Computed values

## NbN (Fm-3m, No. 225), under a constant hydrostatic tension of 2 GPa, in tension along [111], other stresses relaxed, stress and strain counted from the hydrostatic state
r²SCAN results
remark: not checked against measurements; in r2SCAN the structure is unstable, or nearly so, even before it's strained; another distortion may set in much earlier; earlier instabilities weren't tested
ideal tensile strength (ITS, first local maximum in true stress): 98.8 GPa
engineering tensile strain at peak stress: 50 %

## HfSi2 (Cmcm, No. 63), C49 structure, axes c < a < b, in tension along [001], other stresses relaxed
r²SCAN results
remark: this method missed its lab check; in r2SCAN an instability sets in before the peak
ideal tensile strength (ITS, first local maximum in true stress): 28.2 GPa
normalised ideal strength σid/E: 0.111

## TiSi2 (Cmcm), C49 structure, axes a < c < b, in tension along [100], other stresses relaxed
RPBE results
remark: the same calculation in r2SCAN missed its lab check; in r2SCAN an instability sets in before the peak
ideal tensile strength (ITS, first local maximum in true stress): 20.5 GPa

## Ru (P6_3/mmc, No. 194), ordered substitutional alloy with Mn occupying 1/16 of the Ru sites, neutral Ru15Mn cell of symmetry P-6m2, in tension along [0001], other stresses relaxed
RPBE results
remark: not checked against measurements; earlier instabilities weren't tested; the pure host has one before its peak
ideal tensile strength (ITS, first local maximum in true stress): 32.9 GPa
engineering tensile strain at peak stress: 11 %
change in ideal tensile strength relative to the pure host: -17.4 %